First-principles data

Crystal  Space group  Method  Re εr at 633 nm wavelength  ε2 at 633 nm
Gd₂FeCo₂  Immm  DFT (r2SCAN)  -1.1  19
LaPt4Al  Cmmm  DFT (r2SCAN)  -4.3  21